We ran HSE on GaZnFe4(1 1 0) surface (C2/m, monoclinic) (7.0 Å slab) and found that its workfunction is 4.63 eV.

We ran DFT-LDA on a (100)-oriented film of Ga2Co2Sr (about 10 Å thick, with tin in place of the outermost gallium) and found that its workfunction is 3.49 eV.

We ran r²SCAN on a (100) film of MoAlSb (about 9 Å thick, with In for the outermost Al) and found that its workfunction is 4.38 eV.

We ran HSE on the (110) surface of Ba4MgIn (P4/mmm) (9.0 Å film) and found that its workfunction is 2.60 eV.

We ran HSE on ZnMoNb2(1 1 0) surface (P4/mmm, tetragonal) (11.5 Å slab) and found that its workfunction is 4.72 eV.

We ran vdW-DF-C09 on InNi4Sb(1 1 0) surface (Cmcm, orthorhombic) (10.9 Å slab) and found that its workfunction is 4.31 eV.

When the (11-20) surface of AuSn2Bi (R3m) (8.5 Å film) is calculated with GGA-PBEsol, the workfunction is 4.11 eV.

When RuMoHf2(1 1 0) surface (P4/mmm, tetragonal) (11.4 Å slab) is calculated with HSEsol, the workfunction is 4.33 eV.

We ran r²SCAN on InRhRuTi(1 1 0) surface (F-43m, cubic) (8.8 Å slab) and found that its workfunction is 4.38 eV.

We ran vdW-DF2 on ordered Hf0.5Ti0.5Ge2(0 1 0) surface (Amm2, orthorhombic) (7.4 Å slab) and found that its workfunction is 4.78 eV.

When ZnAu3Y4(1 1 0) surface (P4/mmm, tetragonal) (5.0 Å slab) is calculated with HSE, the workfunction is 3.42 eV.

We ran HSE on RhBa2(1 0 0) surface (P42/mnm, tetragonal) (10.7 Å slab) and found that its workfunction is 2.12 eV.

When a (010)-oriented film of Ga6NiCo5 (film thickness ~12 Å, {110}-oriented with respect to the parent cubic axes, Rh in place of the outermost Co) is calculated with GGA-PBEsol, the workfunction is 4.77 eV.

When RhIr3(0001) surface (P63/mmc, hexagonal) (11.0 Å slab) is calculated with BLYP, the workfunction is 5.20 eV.

We ran r²SCAN on Al2Ti2Hf(1 0 0) surface (P4/mbm, tetragonal) (7.4 Å slab) and found that its workfunction is 3.93 eV.

We ran GGA-PBEsol on a (100)-oriented film of CuPt2Hf (~8 Å thick ({110} of the parent tetragonal lattice), outermost Cu replaced by Zn) and found that its workfunction is 4.65 eV.